Simulation summary

compound, symmetry, case, method, remark, hole mass (harmonic mean over directions) [m_e]
Li₄NCl, R3̄m, "+1% (0001) biaxial strain, out-of-plane dimension fixed", DFT-LDA, doubtful, 0.957
LiCaBO3, P-1, -, optPBE-vdW, doubtful, 3.551